[HSE] alpha-aluminum oxide, Cl–O defect pair (Cl_O–Oᵢ), charge 0, spin 1/2, about C1 symmetry, nucleus: O with 4 Al at 1.82 to 2.02 Å, 3.95 Å from the atom with the most spin (remark: this charge is never the stable one): ¹⁷O A-tensor eigenvalue of smallest magnitude = -20.7 MHz, ¹⁷O principal hyperfine coupling constant (middle by magnitude) = -20.7 MHz, ¹⁷O HFC principal value A_ii (greatest in magnitude) = -39.6 MHz, core-polarization contribution to the ¹⁷O isotropic hyperfine coupling constant = 4.62 MHz